First-principles data

Within AM05, Fe2S3N (Pm) is found to have a density of states within about 0.4 eV of the Fermi energy of 0.598 states/eV per atom, a spin polarization around the Fermi energy of -32.14 % and a maximum local spin moment of 0.869 μB.
CoPd$_2$NiGe$_8$ (No. 5) was studied in HSE06, where its density of states within about 0.4 eV of the Fermi energy equals 0.277 states/eV per atom.
Zr$_4$MoN$_3$ (No. 194) was studied in LAK, where its density of states within about 0.4 eV of the Fermi energy equals 0.530 states/eV per atom.
Within r2SCAN+rVV10, VSb$_3$Se$_8$ (No. 166) is found to have a density of states within about 0.4 eV of the Fermi energy of 0.310 states/eV per atom, a spin polarization around the Fermi energy of 12.14 % and a maximum local spin moment of 1.820 μB.
An isolated sheet of CrSbS$_4$ was studied in PBEsol (remark: not the ground state), where its density of states within about 0.4 eV of the Fermi energy equals 0.398 states/eV per atom, its spin polarization around the Fermi energy equals 63.37 % and its maximum local spin moment equals 2.408 μB.
Within rMS-RPBEl, La3Ni2S6 (I4/mmm) (+2.4% biaxial strain in the (001) plane, other dimensions held) is found to have a density of states within about 0.4 eV of the Fermi energy of 0.466 states/eV per atom.
Within PBEsol, ZrNiGe (No. 62) (+3% uniaxial strain along [100]) is found to have a density of states within about 0.4 eV of the Fermi energy of 0.467 states/eV per atom, an energy relative to the unstrained structure of 8.510 meV per atom and a σ$_{uniaxial}$ (tensile > 0) of 5.951 GPa.
Within PBEsol, FeCoPd$_4$Pt$_{10}$ (No. 12) is found to have a density of states within about 0.4 eV of the Fermi energy of 1.137 states/eV per atom, a spin polarization around the Fermi energy of -12.40 % and a maximum local spin moment of 3.167 μB.
Nb$_2$NiAl$_3$ (No. 194) (-2.4% biaxial strain in the (10-10) plane) was studied in PBEsol, where its density of states within about 0.4 eV of the Fermi energy equals 0.438 states/eV per atom, its energy relative to the unstrained structure equals 21.40 meV per atom and its mean in-plane stress (negative in compression) equals -9.945 GPa.
Within rev-vdW-DF2, TaVPt$_2$ (No. 123) is found to have a density of states within about 0.4 eV of the Fermi energy of 0.749 states/eV per atom.
SiTe$_2$ (No. 205) (-0.8% uniaxial strain along [111]) was studied in r2SCAN+rVV10, where its density of states within about 0.4 eV of the Fermi energy equals 0.549 states/eV per atom.
Ti3RuCoCu (I4/mmm) (+1.5% biaxial strain in the (001) plane) was studied in TASK, where its density of states within about 0.4 eV of the Fermi energy equals 0.662 states/eV per atom, its spin polarization around the Fermi energy equals 19.33 % and its maximum local spin moment equals 1.626 μB.
La$_3$YAu$_4$Pb$_4$ (No. 12) was studied in HSE06, where its density of states within about 0.4 eV of the Fermi energy equals 0.282 states/eV per atom.
Within r2SCAN, CrTa$_4$NbGe$_6$ (No. 10) is found to have a density of states within about 0.4 eV of the Fermi energy of 0.542 states/eV per atom, a spin polarization around the Fermi energy of 7.92 %, a modulus of rigidity (Hill average) of 60.34 GPa, a Hill Young's modulus E$_H$ of 158.4 GPa, a maximum local spin moment of 3.198 μB and a Poisson's ratio (Hill) of 0.313.
Sc$_6$Zn$_6$SnPb$_2$ (No. 12) (at 3 GPa) was studied in r2SCAN, where its density of states within about 0.4 eV of the Fermi energy equals 0.674 states/eV per atom.
Sr2NiO3Cl (P4/nmm) was studied in AM05, where its density of states within about 0.4 eV of the Fermi energy equals 0.409 states/eV per atom, its spin polarization around the Fermi energy equals 6.34 % and its maximum local spin moment equals 0.585 μB.
TiW$_2$Mo$_4$Al (No. 160) (R3m order with 75% unlike pairs) was studied in PBEsol, where its density of states within about 0.4 eV of the Fermi energy equals 0.820 states/eV per atom and its energy difference ΔE with respect to the R$\bar{3}$m arrangement having 100% dissimilar-atom pairs equals 6.010 meV per atom.
BaSrIrO$_4$ (No. 107) was studied in vdW-DF-C09 (remark: doubtful: the cells may be in different spin or electronic states, so their differences needn't come from the stated change), where its density of states within about 0.4 eV of the Fermi energy equals 0.467 states/eV per atom.
Within PBEsol, HfFe2B2 (I4/mmm) (-0.75% biaxial strain in the (001) plane) is found to have a density of states within about 0.4 eV of the Fermi energy of 0.618 states/eV per atom, a maximum local spin moment of 1.430 μB, an E$_{MAE}$ (easy axis > 0) of 0.086 meV per atom, an E$_{MCA}$/V (easy axis positive) of 1.375 MJ/m³, an orbital magnetic moment of the most magnetic element of 0.035 μB and an energy relative to the unstrained structure of 1.947 meV per atom.
Ti$_8$Ir$_3$Ag (No. 123) was studied in HSE06, where its density of states within about 0.4 eV of the Fermi energy equals 0.343 states/eV per atom.
Within PBEsol, WPt$_2$Cd (No. 123) is found to have a density of states within about 0.4 eV of the Fermi energy of 0.494 states/eV per atom.
Within r2SCAN, W2Pt4CuNi (P4/nmm) is found to have a density of states within about 0.4 eV of the Fermi energy of 0.630 states/eV per atom.
LaMnIrP2 (F222) was studied in r2SCAN, where its density of states within about 0.4 eV of the Fermi energy equals 0.570 states/eV per atom.
Within HSE06, LuAu$_2$ (No. 191) is found to have a density of states within about 0.4 eV of the Fermi energy of 0.493 states/eV per atom.